Q: What does r2SCAN give for Sn-119 Mossbauer data on La5Ir2Sn [I4/mcm, #140]?
A: The isomer shift against CaSnO3 or SnO2 (Sn) is 1.83 mm/s, the quadrupole splitting (Sn) is 0.28 mm/s, the field gradient Vzz (Sn) is -3.34 ×10²¹ V/m² and the field gradient's asymmetry (Sn) is 0.00.

Q: What does r2SCAN give for Sn-119 Mossbauer data on CeNi2Sn2 [I4/mmm, #139]?
A: The isomer shift against CaSnO3 or SnO2 (Sn) is 1.71 mm/s, the quadrupole splitting (Sn) is -1.07 mm/s, the field gradient Vzz (Sn) is 12.9 ×10²¹ V/m² and the field gradient's asymmetry (Sn) is 0.00.

Q: What does r2SCAN give for Sn-119 Mossbauer data on NiIrZnSn [F-43m, #216]?
A: The isomer shift against CaSnO3 or SnO2 (Sn) is 1.14 mm/s and the quadrupole splitting (Sn) is 0.00 mm/s.

Q: What does r²SCAN+rVV10 give for Sn-119 Mossbauer data on BaSnSe2F [P4/nmm, #129]?
A: The isomer shift against CaSnO3 or SnO2 (Sn) is 2.69 mm/s, the quadrupole splitting (Sn) is 1.61 mm/s, the field gradient Vzz (Sn) is -19.4 ×10²¹ V/m² and the field gradient's asymmetry (Sn) is 0.00.